Calculated properties

amorphous HfO$_{2}$ with 6.7 OH groups/nm², surface Hf atom (bonded to 6 O, and to N of the adsorbate; 3.2 Å below the adsorbate-free surface's top heavy atom) beside intact adsorbed imidazole, surface coverage 0.84 nm⁻² / HSE06 ΔSCF on r²SCAN+rVV10 geometries (remark: its lab check passed, but had no case like this; one small patch, and a learned potential made the glass; less sure for a transition metal in a compound) / E$_{B}$(Hf 4f7/2) − E$_{B}$(substrate Hf 4f7/2): 0.26 eV